Calculated properties

DFT-r2SCAN predicts that ordered Mg0.75Zn0.25O in Pm-3m has a ρ_calc of 4.46 g/cm^3, a ΔE vs. competing phases of 22 meV per atom and an atomization energy per atom of 4.86 eV/atom. DFT-r2SCAN gives Hf4Zr6Rh9AuPb2Bi8 in P-4 a ρ_calc of 11.25 g/cm^3, a ΔE vs. competing phases of 27 meV per atom and an atomization energy per atom of 5.26 eV/atom. DFT-r2SCAN gives Ca6Pb2ON(1 1 0) surface in Fm-3m a surface energy of 1.0 J/m². DFT-PBEsol gives SrRhGa2Al4 in P4/mmm a theoretical energy band gap of 0.0 eV. r²SCAN+rVV10 predicts that Sn(OH)N in Cmc21 (temperature: 300) has a r2SCAN BTE lattice thermal conductivity along c at 300 K of 45.06 W/m·K. DFT-r2SCAN predicts that ordered Zr0.5Ti0.5Ta2O4N2(-1 2 1) surface in P-1 has a surface energy of 1.4 J/m². DFT-r2SCAN predicts that Sr2Pb in Pnma has a theoretical energy band gap of 0.1 eV. DD-r²SCANH with spin-orbit coupling predicts that CsTiMoO4(AsO4) in P3 has a DD-r²SCANH E_g(min. direct) − E_g(fundamental) of 0.00 eV. DFT-r2SCAN gives ordered K1.5Na1.5ScIn2O6 in C2/m a shear elastic modulus of 61 GPa and a Young's modulus E of 154 GPa. rev-vdW-DF2 predicts that Li3SnGe2 in Cmcm has an average volume per atom of 19 Å³ per atom. DFT-r2SCAN predicts that Gd2Mn2Ni5Cu3(1 0 2) surface in P2/m has a surface energy of 1.8 J/m². r²SCAN+rVV10 predicts that HgAsP3 in P3m1 has a bulk modulus of 32 GPa.